Simulation summary

compound, functional, remark, segregation energy relative to the most stable site in bulk Ir (negative = favourable) [eV]
C diffusion along the Σ11 (113)[1-10] symmetric tilt grain boundary in fcc Ir, RPBE, the same calculation in r2SCAN missed its lab check, -0.50